First-principles data

NaGeN (P63mc), (11-20) surface, 7.8 Å film by PBE+D3 => electron affinity χ 1.98 eV
GaAl3N3P (P3m1, trigonal), neutral aluminum on the gallium site, relative to the pure elements, supercell of 32 atoms by PET-OMAD-S (machine-learned potential) => formation enthalpy -1.64 eV
bct Sn (I4/mmm, tetragonal), (110)-oriented surface, 5.0 Å thick by PBE (remark: doubtful) => surface energy 0.24 J/m^2; vs lab value: Sn (I41/amd): mean surface energy = 0.685 J/m² (solid-vapour, at the melting point)
Ga3NAs2 (Imm2, orthorhombic) by PBEsol => V/N 18.2 Å³/atom